Calculated properties

## Gd$_{2}$Hf$_{4}$O$_{11}$ in Cm
r²SCAN results
shear modulus G: 102 GPa
modulus of elasticity in tension: 265 GPa

## CoGe$_{2}$ in Fm$\bar{3}$m
GGA-PBEsol results
shear modulus G: 41 GPa
modulus of elasticity in tension: 113 GPa

## Th$_{3}$PaC$_{4}$ in Cmmm
r²SCAN results
shear modulus G: 81 GPa
modulus of elasticity in tension: 205 GPa

## BeAl$_{2}$S$_{4}$ in I$\bar{4}$
r²SCAN results
shear modulus G: 39 GPa
modulus of elasticity in tension: 97 GPa

## V$_{4}$P$_{3}$S in Pmm2
r²SCAN results
shear modulus G: 110 GPa
modulus of elasticity in tension: 251 GPa

## LaPtAl$_{3}$ in I4mm
r²SCAN results
shear modulus G: 49 GPa
modulus of elasticity in tension: 126 GPa

## ZnGa$_{2}$GeP$_{4}$ in I$\bar{4}$
r²SCAN results
shear modulus G: 57 GPa
modulus of elasticity in tension: 139 GPa

## Ba$_{3}$SiO in Pnma
r2SCAN+rVV10 results
shear modulus G: 23 GPa
modulus of elasticity in tension: 59 GPa

## MgZn$_{2}$S$_{3}$ in Imm2
r2SCAN+rVV10 results
shear modulus G: 29 GPa
modulus of elasticity in tension: 76 GPa

## L11 CoPt
r²SCAN results
shear modulus G: 108 GPa
modulus of elasticity in tension: 282 GPa
measured: CoPt (phase not stated): Young's modulus = 196.13 GPa (tempered after quenching, partly ordered)

## Cu$_{2}$HfO$_{4}$ in I4$_{1}$/a
r2SCAN+U results
shear modulus G: 88 GPa
modulus of elasticity in tension: 234 GPa

## Re$_{2}$Mn$_{3}$Si in P6$_{3}$/mmc
r²SCAN results
shear modulus G: 147 GPa
modulus of elasticity in tension: 365 GPa

## LaTiN$_{2}$ in Pmmn
r²SCAN results
shear modulus G: 86 GPa
modulus of elasticity in tension: 221 GPa

## W$_{2}$ReO$_{8}$F in C2/m
GGA-PBEsol results
shear modulus G: 114 GPa
modulus of elasticity in tension: 293 GPa

## ZrSe$_{2}$S in P2$_{1}$/m
r2SCAN+rVV10 results
shear modulus G: 23 GPa
modulus of elasticity in tension: 59 GPa

## HfSiOTe$_{3}$ in Cmmm
r²SCAN results
shear modulus G: 26 GPa
modulus of elasticity in tension: 66 GPa